Calculated properties

## V_O defect in the interface region of a-SiO2 on a-InGaZnO4, interface model 2, 1.8 Å into the amorphous SiO2 from interface 2
DFT-HSE06 results
remark: one site in one model; one charge is only metastable; this method missed its lab check
trap energy E_T − E_V for the +2/+1 transition, with respect to the a-InGaZnO4 valence band: 3.39 eV
trap energy E_T − E_V for the +2/0 transition, with respect to the a-InGaZnO4 valence band: 2.79 eV